Q: What does r2SCAN meta-GGA give for Zr impurity at a Σ19 [11̄0](331) symmetric tilt GB in fcc Cu (Γ = 1/1.11 atoms/nm²) (remark: only its sign was checked against measurements)?
A: The Rice-Wang ΔW_sep per solute, most favorable free-surface site on either side of the fracture (< 0 embrittling) is 0.20 eV and the Δ(2γ_int), solute at its most stable site on either fracture surface is 0.03 J/m^2.

Task: estimate the RPBE result for Sn substituting for Cu at the coincidence interface of Al-terminated θ-CuAl2(001) with TiN(001) (one solute atom per 0.72 nm², matched at 1:4 surface cells, rotated by 0°, TiN strained by 0.3% and 0.3%) (remark: the same calculation in r2SCAN missed its lab check; an idealized interface, with no sites tried inside the TiN).
Answer: change in Griffith work of interfacial separation per solute atom (Rice-Wang, negative if embrittling), solute on the TiN fracture surface -0.23 eV

Task: estimate the RPBE result for B at the Σ5 symmetric tilt grain boundary with [001] tilt axis and (210) GB plane in bcc W (Γ = 1/0.90 atoms/nm²) (remark: only its sign in r2SCAN was checked against measurements; may depend strongly on the coverage; the fracture surfaces are metastable).
Answer: Rice-Wang ΔW_sep per solute, most favorable free-surface site on either side of the fracture (< 0 embrittling) 0.44 eV

Task: estimate the r2SCAN meta-GGA result for Ru-substituted Mo site at the tetragonal MoSi₂(110)–β-Si₃N₄(0001) coincidence-lattice interface (0.53 nm² of interface per solute atom, surface cell ratio 3:1, relative rotation 29.9°, residual Si₃N₄ strain 3.1% / 2.8%) (remark: this method missed its lab check; an idealized interface, with no sites tried inside the Si3N4; the fracture surfaces are metastable).
Answer: change in Griffith work of interfacial separation per solute atom (Rice-Wang, negative if embrittling), solute on the MoSi₂ fracture surface 0.71 eV and change in ideal work of separation per unit area on solute segregation, solute remaining on the MoSi₂ surface 0.21 J/m^2

Q: What does r2SCAN meta-GGA give for P at the coincidence interface of Cu(001) with TiN(001) (one solute atom per 0.83 nm², matched at 13:9 surface cells, rotated by 33.7°, TiN strained by 1.5% and 1.5%) (remark: this method missed its lab check; an idealized interface, with no sites tried inside the TiN)?
A: The change in Griffith work of interfacial separation per solute atom (Rice-Wang, negative if embrittling), solute on the TiN fracture surface is 0.78 eV and the change in ideal work of separation per unit area on solute segregation, solute remaining on the TiN surface is 0.15 J/m^2.

Q: What does DFT (PBEsol) give for Cu substituting for Al at the Σ5 (210)[001] symmetric tilt grain boundary in CsCl-type RuAl (one solute atom per 1.19 nm²) (remark: not checked against measurements)?
A: The change in ideal work of separation per segregant atom, Rice-Wang thermodynamic model, segregant remaining at its as-fractured site (negative if embrittling) is 0.40 eV.

Task: estimate the DFT (PBEsol) result for Ru on the Sc site at the coincidence interface between Al₃Sc(111) and Ta-terminated TaN(0001) in the WC structure (0.87 nm² of interface per solute atom, surface cell ratio 1:4, relative rotation 0°, residual TaN strain -1.6% / -1.6%) (remark: the same calculation in r2SCAN missed its lab check; an idealized interface, with no sites tried inside the TaN; the conductor would break within itself first).
Answer: change in Griffith work of interfacial separation per solute atom (Rice-Wang, negative if embrittling), solute on the TaN fracture surface 1.99 eV

Q: What does RPBE give for Si-segregated Cu(111)/wz-AlN(0001) coincidence interface, Al-terminated (0.72 nm² of interface per solute atom, surface cell ratio 13:9, relative rotation 13.9°, residual AlN strain -2.2% / -2.2%) (remark: the same calculation in r2SCAN missed its lab check; an idealized interface, with no sites tried inside the AlN; the conductor would break within itself first; includes a transfer of charge that parted faces wouldn't have)?
A: The change in Griffith work of interfacial separation per solute atom (Rice-Wang, negative if embrittling), solute on the AlN fracture surface is -0.02 eV.